DFT results

crystal & space group & case & theory & remark & result \\
\hline
triclinic In3AlSe4 & P1 & - & r2SCAN+D3(BJ) & - & V/N 28.3 Å3/atom \\
InAlPAs & P3m1 & - & revTPSS & - & V/N 24.3 Å3/atom \\
rhombohedral MoMn3O6 & R-3 & - & PBEsol & - & V/N 10.7 Å3/atom \\
Be3HgSe4 & P-43m & - & PBE0 & - & Hill-averaged Poisson ratio 0.284; longitudinal sound speed in the polycrystalline material 4.616 km s⁻¹; transverse wave speed c_T in a polycrystalline solid 2.536 km s⁻¹; θ_D from elastic constants 310.8 K \\
AlSiTaO6 & P42nm & - & MACE-MPA-0 (machine-learned potential) & without LO-TO splitting & highest phonon wavenumber at q = 0 (without LO–TO splitting) 880 1/cm \\
rhombohedral Ge7Si6C & R3m & P = 8 GPa & PBEsol & - & V/N 18.3 Å3/atom \\
rhombohedral Be2Hg3S5 & R3m & -2% uniaxial deformation along [0001] & PBEsol & - & strain-induced change in total energy 2.958 meV atom⁻¹; uniaxial tensile stress (negative in compression) -2.231 GPa \\
monoclinic SnSi4O9 & C2 & P = 1.5 GPa & HSE06 & doubtful & electron effective mass m* 1.38 m_e \\